formula  symmetry  method  bulk elastic modulus [GPa]
Ti2Ag3  C2/m  EAM (force field)  111
Zr4SiC2S  P-6m2  PET-OMat-S (machine-learned potential)  151